GeSi4C (P3m1), Sb substituting for Ge, 1 in 4 | r²SCAN | mean density of states in a window of roughly ±0.4 eV centred on EF 0.114 states/eV per atom
InSb (Cmcm, #63), Zn_{In} center (next to 6 Sb), 1 in every 12 substituted | r2SCAN+SOC | mean density of states in a window of roughly ±0.4 eV centred on EF 0.365 states/eV per atom
WNbSe2Te2 (P3m1, #156), Ta_{Nb} center, 1 in every 4 substituted | PBE+rVV10L | mean density of states in a window of roughly ±0.4 eV centred on EF 0.447 states/eV per atom
Ag3Sb (Pmm2), Mg substituting for Ag (site 3 of 3), 8.33% Mg | r²SCAN | mean density of states in a window of roughly ±0.4 eV centred on EF 0.296 states/eV per atom
rock-salt HfC (Fm-3m, #225), Ti_{Hf} center, 1 in every 16 substituted | PBE | mean density of states in a window of roughly ±0.4 eV centred on EF 0.143 states/eV per atom
Ti3Co3SiGe2 (P-6, #174) | r²SCAN | mean density of states in a window of roughly ±0.4 eV centred on EF 0.616 states/eV per atom | spin polarisation of the electronic states near the Fermi level 3.68 % | largest local spin magnetic moment μ_spin 0.641 μ_B
CoNiSi4 (P4/mmm), neutral C interstitial, 24-atom cell | PBE | mean density of states in a window of roughly ±0.4 eV centred on EF 0.231 states/eV per atom
Li2Mg3As2Se (P4/mmm, #123), neutral V_{Se} center, 32-atom supercell | PBEsol | mean density of states in a window of roughly ±0.4 eV centred on EF 0.219 states/eV per atom
LaAg2 (Imma, #74) | PBE | mean density of states in a window of roughly ±0.4 eV centred on EF 0.750 states/eV per atom
SiTe2, In substituting for Si in a sheet, 25% In | LDA | mean density of states in a window of roughly ±0.4 eV centred on EF 0.458 states/eV per atom
GaAlNAs (P3m1) | r2SCAN+D3(BJ) (remark: doubtful) | mean density of states in a window of roughly ±0.4 eV centred on EF 0.093 states/eV per atom
Li2Mg (Cmcm, #63) | PBEsol | mean density of states in a window of roughly ±0.4 eV centred on EF 0.486 states/eV per atom
Sn2SSeTe2 (P3m1), I substituting for Te (site 2 of 2), 1 in 8 | r2SCAN+rVV10 | mean density of states in a window of roughly ±0.4 eV centred on EF 0.285 states/eV per atom
TaSiC2 (P63mc, #186), N_{C} center (next to 3 Si and 1 Ta), 6.25% N substitution | AM05 | mean density of states in a window of roughly ±0.4 eV centred on EF 0.390 states/eV per atom
Sn2Si3C4Ge (Cm) | r2SCAN+rVV10+SOC | mean density of states in a window of roughly ±0.4 eV centred on EF 0.094 states/eV per atom
FeCo4Ni3 (P-4m2, #115), neutral Fe_{Ni} center (next to 4 Co, 4 Fe and 4 Ni), 32-atom supercell | PBEsol | mean density of states in a window of roughly ±0.4 eV centred on EF 1.007 states/eV per atom | spin polarisation of the electronic states near the Fermi level -55.01 % | total spin magnetic moment of the cell 45.62 μ_B | largest local spin magnetic moment μ_spin 2.631 μ_B
AgTaS3 (Cmcm), neutral Ag-on-Ta antisite, 30-atom cell | PBE | mean density of states in a window of roughly ±0.4 eV centred on EF 0.219 states/eV per atom
TaFe (Pm-3m, #221) | WC | mean density of states in a window of roughly ±0.4 eV centred on EF 0.818 states/eV per atom | spin polarisation of the electronic states near the Fermi level 57.41 % | largest local spin magnetic moment μ_spin 1.064 μ_B
Hf5Co4Ni (P4/mmm, #123) | PBEsol | mean density of states in a window of roughly ±0.4 eV centred on EF 0.930 states/eV per atom | spin polarisation of the electronic states near the Fermi level -3.19 %
Zr3Ag3Sn2 (P4mm, #99), Al_{Sn} center (next to 8 Ag and 4 Zr), 25% Al substitution | PBE | mean density of states in a window of roughly ±0.4 eV centred on EF 0.482 states/eV per atom
alpha-Sn, neutral V_{Sn} center, 32-atom supercell | PBE+U | mean density of states in a window of roughly ±0.4 eV centred on EF 0.351 states/eV per atom
α-YC2 | LDA | mean density of states in a window of roughly ±0.4 eV centred on EF 0.267 states/eV per atom
Ca2Sc2CP2 (P-6m2), Ge substituting for P, 25% Ge | LDA | mean density of states in a window of roughly ±0.4 eV centred on EF 0.297 states/eV per atom
Li3TlTe3 (Pm-3m, #221), Pb_{Tl} center, 1 in every 8 substituted | optB88-vdW (remark: doubtful) | mean density of states in a window of roughly ±0.4 eV centred on EF 0.394 states/eV per atom